DFT results

Formula	Space group	Case	Method	Remark	Result
B4 zinc monoxide	-	zinc-site palladium, charge state -1, total spin 1/2, point group approx. Cs	r2SCAN on HSE06 geometries	-	total net spin on oxygen atoms 0.26 electrons; total net spin on palladium atoms 0.71 electrons; total net spin on zinc atoms 0.03 electrons
cubic Y2O3	Ia-3	vacancy of O next to a vacancy of Y, charge 0, spin 1/2, on the Y site with 6 O at a mean 2.28 Å, about C1 symmetry	PBEsol on HSE06 geometries	this charge is never the stable one	total net spin on oxygen atoms 1.02 electrons; total net spin on yttrium atoms -0.02 electrons
tetragonal SrTiO3	I4/mcm	Os on Ti's site, charge -1, spin 1/2, about C4h symmetry	DD-PBE0 on HSE06 geometries	some of the distortion may be the host's own	total net spin on oxygen atoms 0.30 electrons; total net spin on osmium atoms 0.75 electrons; total net spin on strontium atoms 0.00 electrons; total net spin on titanium atoms -0.04 electrons
monoclinic zirconium oxide	-	silicon–titanium defect pair (Si_Zr–Ti_Zr), defect charge -1, electron spin 1/2, point symmetry ~C1	HSE06	-	total net spin on oxygen atoms 0.08 electrons; total net spin on silicon atoms 0.00 electrons; total net spin on titanium atoms 0.90 electrons; total net spin on zirconium atoms 0.02 electrons